Calculated properties

Vanadium incorporated on the In sublattice in bixbyite In$_{2}$O$_{3}$ (Ia-3) (charge +1, spin 1/2, on the In site with 6 O at a mean 2.19 Å, about C2 symmetry, nucleus: V with 6 O at 1.88 to 2.19 Å, part of the defect and with the most spin) was studied in DD-PBE0 on HSE06 geometries, where its net spin on the atom (in its Voronoi cell) equals 1.001 electrons. the reaction Zr(CH3)2Cp2* → Zr(CH3)2(Cp)* + (Cp)* on Si-terminated ZrSi2(021) (axes c < a < b) was studied in r2SCAN+rVV10//rev-vdW-DF2 (remark: the same calculation in rev-vdW-DF2 missed its lab check; the path may rise further; only an estimate, as no saddle converged), where its activation barrier from the adsorbed reactant equals 2.26 eV and its energy of the transition state relative to the gas-phase reactant equals 0.85 eV. Within rev-vdW-DF2, the TS geometry for migration of atomic boron into the ScSi(010) surface terminated by Sc (axes c < a < b, 1.7 B atoms/nm², between its most stable site on the surface and that up to 2.15 Å deep) is found to have a height of B above the clean surface's top atoms of -0.13 Å, a distance from B to the nearest Si of 1.91 Å, a distance from B to the nearest Sc of 2.20 Å and a Bader charge of B of -2.11 e. Within HISS, In_As in the vicinity of the HfO$_{2}$/InAs(001) (In-terminated) interface (5.0 Å into the InAs from interface 2, the lower cation-terminated (001) face of InAs against HfO2, at a site bonded to 4 In) (remark: one site in one model; includes a wider rearrangement of the stack; its depth differs with its charge; the same calculation in HSE06 missed its lab check) is found to have an effective correlation energy U (charge +3) of -0.23 eV.